First-principles data

Task: estimate the r2SCAN+U result for Li2Ni5MnO8 [P4122, no. 91].
Answer: net magnetic moment 0.00 μB/atom